{"compound": "gallium nitride", "space_group": "P63mc", "system": "magnesium interstitial at an a-type edge dislocation threading along [0001], Burgers vector 1/3⟨11-20⟩, line along [0001], glide plane (1-100), core structure: 8 ring, one defect per 10.4 Å of line", "method": "r2SCAN", "remark": "not checked against measurements", "transition level above the bulk valence band (+2/0, at the core) [eV]": 0.98, "transition level above the bulk valence band (0/-1, at the core) [eV]": 1.68, "transition level above the bulk valence band (-1/-2, at the core) [eV]": 1.81}
{"compound": "silicon", "space_group": "Fd-3m", "system": "interstitial copper atom at a 90° Shockley partial dislocation, Burgers vector 1/6⟨112⟩, line along ⟨110⟩, glide plane (111), core structure: glide set, with the double-period reconstruction, one defect per 15.4 Å of line", "method": "r2SCAN", "remark": "not checked against measurements", "transition level above the bulk valence band (+1/0, in the bulk) [eV]": 0.66}